DFT results

Crystal & Symmetry & Method & Mean atomic volume [Å³/atom] \\
\hline
ordered LiMg0.5Cd0.5 & Fm-3m & PET-OMAD-S (machine-learned potential) & 18.0 \\
Pb7Se5Te2 & R-3m & r²SCAN & 30.9 \\
Ga4As2PSb & I-4 & HSE & 23.6 \\
InYSTe & R3m & r²SCAN & 30.7 \\